DFT results

crystal & symmetry & case & functional & calculated energy gap [eV] \\
\hline
Nb3As2P & Imm2 & - & HSE06 & 0.0 \\
GaBNP(11-20) surface & P3m1 & 9.5 Å slab & HSE12s+SOC & 2.1 \\
Y4CoAg & C2/c & - & PBEsol+DMFT & 0.0 \\
molybdenum(IV) bromide & C2/m & - & HSE06 & 0.0 \\
NaAg3ZrS4 & P-43m & - & GAM & 1.6 \\
Mg2Pd5Al & Pbam & - & r2SCAN & 0.0 \\
Ta3W4Cr(110) surface & P4/mmm & 8.9 Å slab & HSE06 & 0.0 \\
Sc2BiO2(101) surface & I4/mmm & 10.5 Å slab & HSE12 & 0.0 \\